Simulation summary

Within DFT (r2SCAN), F$_5$KPd (C2/c) is found to have an E$_{hull}$ of 34 meV atom⁻¹, a cohesive energy per atom of 3.32 eV/atom and a calculated density of 3.23 g/cc.
Within r2SCAN with spin–orbit coupling, C$_9$H$_7$ClN$_2$O$_2$ (P$\bar{1}$) is found to have a r2SCAN-calculated gap including spin-orbit effects of 1.66 eV.
Within r2SCAN shifted to the HSE06 gap, BaGeK$_2$O$_4$ (I$\bar{4}$) is found to have a long-wavelength index of refraction of 1.66, a high-frequency dielectric constant of 2.76, a 589 nm refractive index of 1.69, a birefringence Δn at long wavelengths of 0.016, an optical birefringence at 589 nm of 0.015 and an Abbe number V$_d$ of 40.
Within DFT (r2SCAN), Cu$_4$FeGe$_2$S$_7$ (C2) is found to have a V$_{zz}$(Fe) of -10.6 ×10²¹ V/m², a Fe quadrupolar asymmetry parameter η$_Q$ of 0.08, a V$_{zz}$(Ge) of 5.79 ×10²¹ V/m², a Ge quadrupolar asymmetry parameter η$_Q$ of 0.49, an absolute value of the nuclear quadrupole coupling constant of germanium of 27.4 MHz and a maximum germanium nuclear quadrupole resonance (NQR) frequency of 4.48 MHz.
AlCr$_2$O$_7$Sr$_2$Y (Ima2) was studied in r2SCAN+U, where its Bader partial charge averaged over Sr sites equals 1.60 e, its Bader partial charge averaged over Y sites equals 2.16 e, its Bader partial charge averaged over Al sites equals 2.54 e, its Bader partial charge averaged over Cr sites equals 1.36 e and its Bader partial charge averaged over O sites equals -1.52 e.
NaNdS2 (R-3m) was studied in hybrid DFT (HSE06) (remark: 4f levels left out), where its theoretical minimum vertical gap between the valence and conduction bands equals 3.72 eV.
Within DFT (r2SCAN), C$_4$RhSc$_3$ (Immm) is found to have a real part ε$_1$ of the complex permittivity for 633 nm light of 9.7 and a dielectric loss factor ε″ at 633 nm wavelength of 17.
Within r2SCAN+rVV10, La4AuBr5 (C2/m) is found to have a ħω_p of 1.68 eV, a root-mean-square Fermi velocity of 2.86 ×10⁵ m/s, a ρ$_0$ × λ of 53.0 ×10⁻¹⁶ Ω m², a smallest intraband plasma frequency of 0.69 eV, an ω$_p$,max of 2.07 eV and a resistivity–mean free path product along the best axis of 36.9 ×10⁻¹⁶ Ω m².
BaRu$_2$Si$_2$ (Fddd) was studied in DFT (r2SCAN), where its modulus of elasticity in shear equals 49.3 GPa, its Young's modulus E equals 129 GPa, its Poisson ratio equals 0.31, its calculated density equals 6.46 g/cc, its B equals 113 GPa and its universal anisotropy index A^U equals 0.76.
Within DFT (r2SCAN), Cu$_3$FeS$_8$ (R$\bar{3}$) is found to have a bulk modulus B of 102 GPa.
Within DFT (r2SCAN), IrMo$_5$Nb$_6$ (Immm) is found to have a 4d-projected electron count per Nb site in the occupied bands of 4.1, a centre of gravity of the occupied Nb 4d states with respect to the Fermi energy of -2.41 eV, a 4d-projected electron count per Mo site in the occupied bands of 5.3, a centre of gravity of the occupied Mo 4d states with respect to the Fermi energy of -2.15 eV, a 5d-projected electron count per Ir site in the occupied bands of 7.8 and a centre of gravity of the occupied Ir 5d states with respect to the Fermi energy of -3.68 eV.
Within r2SCAN+rVV10, Ba2La2Se5 (Cmce) is found to have a m$_e$* of 0.88 m_0.
mercury scandium chloride (HgScCl3) (R-3) was studied in r2SCAN+rVV10, where its average volume per atom equals 31 Å³/atom.
Within DFT (r2SCAN), MgMnSn (Pnma) is found to have a shortest Mn–Sn bond length of 2.75 Å and a shortest Mg–Sn bond length of 2.95 Å.
CaCoO$_{12}$P$_4$ (C2/c) was studied in r2SCAN+U, where its highest spin moment in any atom-centred sphere equals 2.65 Bohr magnetons, its splitting between spin-up and spin-down bands averaged over the top 1 eV of filled states equals 0.016 eV, its mean spin splitting ⟨ΔE$_s$⟩ of the empty bands (lowest 1 eV) equals 0.005 eV and its energy by which the best altermagnetic configuration is favored over the best non-altermagnetic one equals 0.0 meV per magnetic atom.
Au$_8$YZn$_4$ (I4/mmm) was studied in DFT (r2SCAN) (remark: metallic, and in good metals electrons carry most of the heat), where its ratio of bulk to shear moduli (K/G) equals 5.20, its longitudinal wave velocity equals 3.19 km/s, its shear-wave speed c$_s$ equals 1.25 km/s, its average speed of sound equals 1.41 km/s, its T$_D$ equals 163 K and its κ$_{min}$ equals 0.47 W/(m·K).
CuGa$_2$Ir$_4$Mn (P4/mmm) was studied in DFT (r2SCAN), where its absolute value of the nuclear quadrupole coupling constant of copper equals 0.977 MHz and its maximum copper nuclear quadrupole resonance (NQR) frequency equals 0.508 MHz.
Within DFT (r2SCAN), Al$_3$La$_2$Pd$_4$Sc (P$\bar{4}$m2) is found to have a worst-axis ρ$_{0λ}$ of 46.6 ×10⁻¹⁶ Ω m².
Within DFT (r2SCAN), Al$_4$CoGdSi$_2$ (P4/mmm) is found to have a formation enthalpy of -0.4 eV/atom.
CrMoO$_6$Ti (P4$_2$nm) was studied in r2SCAN+U, where its m$_e$* (∥ ab) equals 1.5 m_0 and its m$_e$* along c equals 1.1 m_0.
Cu$_2$Ni (Cm) was studied in DFT (r2SCAN), where its Ni–Ni nearest-neighbor distance equals 2.44 Å and its Cu–Cu nearest-neighbor distance equals 2.48 Å.
Within hybrid DFT (HSE06), Br$_2$H$_3$K$_5$ (C2/m) is found to have a theoretical electronic band gap of 4.5 eV.
Ba3Sc2Ge4O14 (C2) was studied in r2SCAN shifted to the HSE06 gap, where its energy at which direct absorption first reaches 1 per micrometre equals 5.08 eV, its theoretical energy difference ΔE (absorption onset minus band gap) equals 0.39 eV, its energy at which direct absorption first reaches 10 per micrometre equals 6.39 eV, its optical absorption coefficient for vertical transitions at a wavelength of 589 nm equals 0.00 per μm and its theoretical maximum power conversion efficiency of a 0.5 μm thick solar cell from direct absorption equals 0.0 %.
BaBiCuSe3 (P21/m) was studied in r2SCAN+rVV10, where its theoretical minimum direct band gap with spin-orbit coupling equals 0.36 eV.